{"formula": "tetragonal Cd1 Hf2 Ru4 Te1", "sg": "No. 141", "xc": "DFT (PBEsol)", "formation energy [eV per atom]": -0.3}
{"formula": "orthorhombic Pt1 Si2", "sg": "No. 58", "xc": "r2SCAN meta-GGA", "formation energy [eV per atom]": -0.4}
{"formula": "hexagonal Se1 Sn1", "sg": "No. 186", "xc": "HSE06 hybrid DFT", "formation energy [eV per atom]": -0.3, "experimental value": "Se1 Sn1 (Pnma): formation enthalpy -21.7 kcal/mol (298 K, hot-zone calorimetry)"}
{"formula": "tetragonal Cs1 In1 Sb4", "sg": "No. 119", "xc": "r2SCAN meta-GGA", "formation energy [eV per atom]": -0.2}